Calculated properties

Ba2InAsO6 (P4/mmm) by PET-OMat-S (machine-learned potential) -> volume 14.3 Å³/atom